{"compound": "Au₂Ga₂GeO₆", "space_group": "C2/m", "system": "under 9 GPa pressure", "method": "HSE06 hybrid DFT", "theoretical minimum direct energy gap [eV]": 1.593}
{"compound": "Zr₂TiSSe₅", "space_group": "Cm", "system": "under 1 GPa pressure", "method": "rVV10", "remark": "without LO-TO splitting", "ω_max(Γ) [cm⁻¹]": 301}
{"compound": "Ca₃GaO", "space_group": "Pm3̄m", "system": "(001) plane strained biaxially by +1.6%", "method": "DFT-LDA", "remark": "doubtful", "wavenumber of the lowest-lying optical phonon at the Brillouin zone centre (negative if imaginary) [cm⁻¹]": 106.8}
{"compound": "ordered InAl₀.₅Ga₀.₅Se₃", "space_group": "P1", "method": "DFT (PBEsol)", "remark": "doubtful", "ε(0)": 12.2}